Computed values

crystal	system	functional	remark	IR intensity per cell with the field normal to the surface [km/mol]
α-cristobalite SiO2(101) with 4.9 single silanols per nm²	band of the antisymmetric C-H stretch of CH3 bonded to In (4 modes per cell) at the reacting site after the step Hf-O-H* + InMe3 → Hf-O-InMe2* + CH4 (earlier: HfCl4 binds at O-H and loses Cl as HCl, then H2O replaces the grafted group's Cl with OH, releasing HCl (three times)), 1.6 nm² cell	rev-vdW-DF2	not checked against measurements; the product may have lower forms	6.5